Simulation summary

1. Ti4NiRh intermetallic (P4/mmm, no. 123): r2SCAN C_abs/V of a small sphere in water (400–700 nm) 13 μm²/μm³, C_abs/V of a small sphere in water (700–1350 nm) 4.0 μm²/μm³
2. Zr2Zn2InAl intermetallic (P-6m2, no. 187): r2SCAN C_abs/V of a small sphere in water (400–700 nm) 13 μm²/μm³, C_abs/V of a small sphere in water (700–1350 nm) 5.1 μm²/μm³
3. Y-124 (Cmmm, no. 65): r2SCAN C_abs/V of a small sphere in water (400–700 nm) 25 μm²/μm³, C_abs/V of a small sphere in water (700–1350 nm) 10 μm²/μm³
4. Ca2Pt4Zn3In (P-4m2): r2SCAN C_abs/V of a small sphere in water (400–700 nm) 23 μm²/μm³, C_abs/V of a small sphere in water (700–1350 nm) 4.4 μm²/μm³